SnS-type PbGeSSe monolayer with an upper Ge–Se sublayer and a lower Pb–S sublayer, relaxed from a polar start by PBEsol (remark: not checked against measurements) → effective charge from the dipole moment per metal atom divided by its polar displacement 5.1 e